Within r2SCAN+rVV10, Si0.5Ge0.5(100)-(2×1) precovered with 1 ML H (one per dimer atom), after adsorptive uptake of 19.6 O/nm² (1.23 nm² surface cell) (remark: a rebuilt layer, which a real surface needn't reach; from a provisional projection; one random arrangement of the alloy) is found to have a mean ICOHP of the intact back bonds to Ge, Si before the modification (surface Ge bonded to 1 O of the added atoms) of -5.18 eV and a mean ICOHP of the intact back bonds to Ge, Si after the modification (surface Ge bonded to 1 O of the added atoms) of -5.32 eV.